Formula	Case	Functional	Remark	Core-level As 3d5/2 binding energy (from the vacuum level of the adsorbate-free surface, calibrated to one measured line) [eV]
clean InAs(110) surface	surface As atom (bonded to 3 In, and to Hf of the adsorbate; 0.2 Å below the adsorbate-free surface's top heavy atom) beside the adsorbed product of the step Hf(NMe2)4 → Hf(NMe2)3* + NMe2*, coverage 0.64 per nm²	PBEsol ΔSCF on r2SCAN+rVV10 geometries	its lab check passed, but had no case like this; its calibration, in a metal, may not carry over; the product may have lower forms	45.41
bare GaAs(110)	surface As atom (bonded to H and 3 Ga; 0.4 Å below the adsorbate-free surface's top heavy atom) beside the adsorbed product of the step H2O → OH* + H* (H2O dissociates at a bond to H), coverage 0.74 per nm²	PBEsol ΔSCF on r2SCAN+rVV10 geometries	its lab check passed, but had no case like this; its calibration, in a metal, may not carry over; the product may have lower forms	46.27